Calculated properties

rVV10 run on beta-MgCl2 [P-3m1] finished: calculated direct band gap = 5.350 eV; vs measured: MgCl2 (R-3m): band gap 9.2 eV
DFT-PBE run on AsPV2O8 [Amm2] finished: crystal density = 3.992 g/cm³, ⟨d_NN⟩ = 1.691 Å, cell parameter a = 6.443 Å, b = 5.409 Å, c-axis lattice parameter = 8.015 Å, mean interatomic distance between phosphorus and its 4 nearest neighbouring atoms = 1.570 Å
LAK run on wurtzite BP [P63mc], (11-20) surface, 4.8 Å film finished: electron affinity (EA) = 5.51 eV
PBE+D3(BJ) run on zinc-blende CdSe [F-43m] (remark: doubtful: it includes the strain energy of another functional's geometry) finished: formation energy per atom = -0.54 eV atom⁻¹; vs measured: CdSe (hexagonal, P63mc): formation enthalpy -144.8 kJ/mol (298 K)